We ran PBEsol+DMFT on Ni2Mo3O8 (nickel molybdenum oxide) in P6_3mc, #186 (remark: doubtful: a label or description may not fit the structure that was computed) and found that its largest lasting moment of a d shell in the paramagnet is 1.872 μB and its largest instantaneous moment of a d shell is 1.921 μB.

We ran PBEsol+DMFT on P substituting for S (next to 3 Cr and 1 Mg) in Mg2InCr3S8 in R-3m (1 in 16) (remark: not the ground state) and found that its largest lasting moment of a d shell in the paramagnet is 3.160 μB and its largest instantaneous moment of a d shell is 3.366 μB.

When HfZrVTe6 (hafnium zirconium vanadium telluride) in Cm, #8 is calculated with PBEsol+DMFT, the largest lasting moment of a d shell in the paramagnet is 1.938 μB, the largest instantaneous moment of a d shell is 2.477 μB and the mass enhancement of the quasiparticles is 2.692.

We ran PBEsol+DMFT on the (001) surface of TaNi4P2 in P42/mnm (5.2 Å film) and found that its largest lasting moment of a d shell in the paramagnet is 0.109 μB, its largest instantaneous moment of a d shell is 1.002 μB and its mass enhancement of the quasiparticles is 1.362.

When TaFe intermetallic in Pm-3m, #221 is calculated with PBEsol+DMFT, the largest lasting moment of a d shell in the paramagnet is 0.887 μB and the largest instantaneous moment of a d shell is 1.867 μB.

We ran PBEsol+DMFT on the (100) surface of Rb2RuCl5Br in I4mm (7.0 Å film) and found that its largest lasting moment of a d shell in the paramagnet is 1.758 μB and its largest instantaneous moment of a d shell is 2.137 μB.

We ran PBEsol+DMFT on the (110) facet of VIrAl2 intermetallic in Fm-3m, #225 (d_slab = 6.4 Å) and found that its largest lasting moment of a d shell in the paramagnet is 2.981 μB and its largest instantaneous moment of a d shell is 3.257 μB.

When the (010) Rb2P2MnS6 surface in P2_1/c, #14 (d_slab = 6.1 Å) is calculated with PBEsol+DMFT, the largest lasting moment of a d shell in the paramagnet is 4.803 μB and the largest instantaneous moment of a d shell is 4.824 μB.

We ran PBEsol+DMFT on a ruthenium substitutional on indium (RuIn) in wurtzite InN in P6_3mc, #186 (substituted fraction x = 1/24) and found that its largest lasting moment of a d shell in the paramagnet is 0.057 μB and its largest instantaneous moment of a d shell is 1.371 μB.

When a hafnium substitutional on vanadium (Hf_{V}) in V2NbMoS8 (vanadium niobium molybdenum sulfide) in Imm2, #44 (substituted fraction x = 1/4) is calculated with PBEsol+DMFT, the largest lasting moment of a d shell in the paramagnet is 0.727 μB and the largest instantaneous moment of a d shell is 1.869 μB.

When CrCo4Ga3 in P4/mmm is calculated with PBEsol+DMFT, the largest lasting moment of a d shell in the paramagnet is 2.047 μB and the largest instantaneous moment of a d shell is 2.761 μB.

When the (110) facet of NbFeIrAl intermetallic in F-43m, #216 (d_slab = 8.6 Å) is calculated with PBEsol+DMFT, the largest lasting moment of a d shell in the paramagnet is 1.595 μB, the largest instantaneous moment of a d shell is 2.265 μB and the mass enhancement of the quasiparticles is 2.491.

When Fe2Nd2O3Se2 in I4/mmm, #139 is calculated with PBEsol+DMFT, the largest lasting moment of a d shell in the paramagnet is 3.745 μB and the largest instantaneous moment of a d shell is 3.783 μB.

We ran PBEsol+DMFT on D019 Ir3Mo and found that its largest lasting moment of a d shell in the paramagnet is 0.097 μB, its largest instantaneous moment of a d shell is 1.758 μB and its mass enhancement of the quasiparticles is 1.034.

We ran PBEsol+DMFT on a palladium substitutional on aluminum (PdAl) in beta-TiAl2O5 in Cmcm, #63 (25% Pd doping) and found that its largest lasting moment of a d shell in the paramagnet is 0.745 μB and its largest instantaneous moment of a d shell is 1.204 μB.

We ran PBEsol+DMFT on Pt5Ni3 in P4/mmm and found that its largest lasting moment of a d shell in the paramagnet is 0.350 μB and its largest instantaneous moment of a d shell is 1.068 μB.